## a free-standing (100) film of 12 cation layers cut from monoclinic (P21/c) HfO2, bare
one-shot HSE06 on r2SCAN+rVV10 orbitals and geometries results
remark: this method missed its lab check; the k-mesh can miss a band edge
average bulk-referenced IP of the two surfaces: 8.65 eV

## unsupported (210) nanosheet comprising 8 cationic layers of antipolar Pbca-Hf₀.₅Zr₀.₅O₂, indexed on a 10.0 × 5.2 × 5.1 Å cell, Hf and Zr in alternate planes, bare
r2SCAN+rVV10 results
remark: not checked against measurements; the k-mesh can miss a band edge
E_vac − E_VBM at the surface with the higher E_vac: 5.89 eV
ionisation energy I measured to the lower of the slab's two vacuum levels: 5.79 eV
EA (higher-vacuum-level surface): 1.92 eV
electron affinity (E_vac − E_C), lower-E_vac surface: 1.81 eV
calculated band gap E_g (counting any surface states): 4.0 eV

## unsupported (1̄11) nanosheet comprising 5 cationic layers of m-ZrO₂ (P21/c), at +3% biaxial strain, bare
r2SCAN+rVV10 results
remark: the same calculation in HSE06 missed its lab check; the k-mesh can miss a band edge
average bulk-referenced IP of the two surfaces: 7.00 eV